Crystal & Space group & System & Method & Remark & Result \\
\hline
aluminium nitride & - & N-site vacancy neighboring a substitutional O impurity at the N site, charge +1, spin 1/2, about Cs symmetry, nucleus: O with 4 Al at 1.90 to 1.99 Å, part of the defect, 1.99 Å from the atom with the most spin & DFT-HSE06 & - & site-projected net spin of p character (PAW sphere) 0.035 electrons \\
tetragonal moly disilicide & I4/mmm & free-standing 0.78 nm thick (001) film, atomic layers: 6, termination: Si on Mo (both surfaces), as-cut outer layer spacing: 1.29 Å, adsorbate: H (ordered, top surface), coverage: 9.7 atoms/nm², temperature: 300 K, current direction: [010] & PBEsol on rescaled r2SCAN geometries & not checked against measurements & width-normalised ballistic conductance for a chemical potential shift of -0.2 eV 4.86 G₀/nm; width-normalised ballistic conductance for a chemical potential shift of -0.1 eV 5.75 G₀/nm; width-normalised ballistic conductance for a chemical potential shift of +0.1 eV 7.41 G₀/nm; width-normalised ballistic conductance for a chemical potential shift of +0.2 eV 6.19 G₀/nm \\
m-ZrO$_2$ (111) slab in vacuum (P21/c, 5 cation layers) & - & relaxed in-plane lattice parameters, as-cut surface areas, clean surfaces & one-shot HSE06 on r2SCAN+rVV10 orbitals and geometries & not checked against measurements; the k-mesh can miss a band edge & average ionization potential of the two surfaces 7.92 eV; mean electron affinity of the two faces 2.43 eV; theoretical energy band gap (counting any surface states) 5.50 eV \\
amorphous In-Ga-Zn oxide (In:Ga:Zn = 2:1:2) & - & Zn atom (bonded to 4 O; 3.77 Å from the defect) at interstitial H (charge -1; as H on metal; nearest metals Zn at 1.7 Å, In at 1.8 Å, In at 2.4 Å, In at 3.1 Å and Zn at 3.6 Å) & DFT-r2SCAN & not checked against measurements; a learned potential made the glass; usually not the lowest form at this charge; without the cell's charged background, about 0.2 eV higher per unit of positive charge; with the core hole its sign may differ & initial-state Zn 1s binding energy relative to the average for zinc in the defect-free film 0.08 eV; initial-state chemical shift of the Zn 1s XPS binding energy from the same atom's defect-free value -0.18 eV \\
amorphous oxide with a metal composition of In:Ga:Zn = 2:2:1 & - & In atom (bonded to 6 O; to 5 O without the defect; 2.89 Å from the defect) at interstitial H (charge -1; as a hydroxyl; nearest metals Zn at 2.3 Å, Ga at 2.4 Å, Ga at 2.4 Å, In at 2.8 Å and In at 2.9 Å) & DFT-r2SCAN & not checked against measurements; a learned potential made the glass; it may ionize in a larger cell; metals trap two of the electrons, and in HSE06 such forms are almost never as stable as charge +1; without the cell's charged background, about 0.2 eV higher per unit of positive charge; with the core hole its sign may differ & initial-state In 1s binding energy relative to the average for indium in the defect-free film -0.22 eV; initial-state chemical shift of the In 1s XPS binding energy from the same atom's defect-free value -0.40 eV \\
single Cl_Si defect 4.1 Å beneath the Si-terminated NbSi$_2$(10$\bar{1}$2) surface & - & - & rev-vdW-DF2 & this method missed its lab check on pure metals & reaction energy for substituting Cl for Si, consuming HCl(g) and yielding ½ H$_2$(g) and Si(s) 2.63 eV \\
Ir(111) with 1.0 O per nm² on its terrace & - & etch step *Ir + *O → IrO(g) (the Ir is an adatom, and takes O from the terrace), 1.02 nm² cell & r2SCAN+rVV10 & not checked against measurements; a higher saddle may lie on the way & reaction barrier 0.66 eV; reverse barrier height referenced to the adsorbed products 0.71 eV \\
amorphous phase of Cu$_{20}$Si$_{80}$ & - & liquid-quenched, without atomic vibrations & LDA + Kubo-Greenwood on PBEsol geometries & the same calculation in r2SCAN missed its lab check on glasses; the cells have too few levels near the Fermi level for a sure extrapolation; the true value may be far higher, owing to localization; such Si-rich glasses come out far too low; not fully relaxed; a learned potential made the glass & residual resistivity ρ$_0$ 483 μΩ-cm \\
reaction TiCpCl3* → TiCpCl2* + Cl* on Si-terminated C49-TiSi2(021) (axes a < c < b) & - & - & harmonic transition-state theory on RPBE//rev-vdW-DF2 & DFT didn't follow the whole path & log10 of the reactive uptake coefficient per gas-surface collision at T = 300 °C -14.6 \\
aqueous MoO$_2$(OH)-OMoO$_2$OH + HCl reaction (Mo–O cleavage, MoO$_3$ cluster model) & - & 3 extra explicit H2O, preassociated etchant at 1 mol/L, alternative to the lowest path found, direct route, no adduct & PBE0-D3(BJ)/SMD//B3LYP-D4 & this method missed its lab check; the metal has fewer neighbors than in many solids, so may react far more easily than its film; the metal may hold too few waters; ωB97M-V's barriers on metals are below measured ones; forms with a further bridge, which can be much lower, were left out & Gibbs free energy barrier at 25 °C (largest rise from the reactants or any preceding minimum) 84.5 kJ mol⁻¹ \\
amorphous Al2O3 with 7.2 OH per nm² & - & reaction O-[C4H12NSi]* + MoO2Cl2 → O-MoOCl2(O[C4H12NSi])* at a full inhibitor layer of bis(dimethylamino)dimethylsilane (bound by SiMe2(NMe2)2 + H* → SiC4H12N* + C2H7N; 1.8 per nm²), less one molecule per cell,, 1.11 nm² cell & ωB97M-V//r2SCAN+rVV10 & not checked against measurements; an unconfirmed saddle; one patch of a glass that a learned potential made; other bonds change too; the slab has a lower form & E$_{TS}$ relative to the separated reactants -0.22 eV; activation barrier from the adsorbed state 1.18 eV \\
hydrogen-covered silicon (001) 2×1 surface & - & reaction Si2H6(g) + H* → Si2H5* + H2(g) (exchange with a surface group; the molecule's Si atom gives one of its own H atoms to the leaving group, and takes the surface's) at a surface Ge atom next to Ge, slab model with a 2.36 nm² lateral cell & rev-vdW-DF2//r2SCAN+rVV10 & not checked against measurements & pre-reaction adsorption energy, negative when bound -0.35 eV; E$_{rxn}$ (separated products vs. separated reactants) -0.49 eV; ΔE$_{rxn}$ from the separated reactants to the adsorbed products, prior to desorption -0.54 eV; desorption energy E$_{des}$ (gaseous product) 0.05 eV \\
rutile cell of 16 TiO$_2$ formula units with 2 Ti replaced with Al and 1 O atom removed & - & lowest arrangement found, (110) film at 0% biaxial strain, space group Fmm2 & HSE06 on r2SCAN+rVV10 geometries & not checked against measurements; for one orientation of the dopants & theoretical energy band gap 3.51 eV \\
gaseous P(NMe2) & - & name: (dimethylamido)phosphorus & binary-encounter-Bethe (BEB) theory on Hartree-Fock orbitals with an ωB97M-V threshold & not checked against measurements & total electron-impact ionization cross section at 50 eV 11.4 Å²; total electron-impact ionization cross section at 70 eV 11.8 Å²; total electron-impact ionization cross section at 100 eV 11.2 Å²; total electron-impact ionization cross section at 200 eV 8.65 Å²; total electron-impact ionization cross section at 500 eV 4.97 Å²; total electron-impact ionization cross section at 1000 eV 2.99 Å² \\
trigonal ditantalum carbide & P$\bar{3}$m1 & Co$_{\mathrm{i}}$ migration & DFT-r2SCAN & not checked against measurements & activation energy for migration within the (001) plane 2.48 eV; upper bound on the migration barrier for three-dimensional diffusion 3.62 eV; solution energy at the highest saddle point, relative to bulk Co 6.63 eV \\
a 4-atom Ru cluster on monolayer MoSe2 & - & unreacted with the surface & rev-vdW-DF2 & the same calculation in r2SCAN+rVV10 missed its lab check; the flat form isn't level & energy of the heaped or upright form less the flat-lying form -0.99 eV \\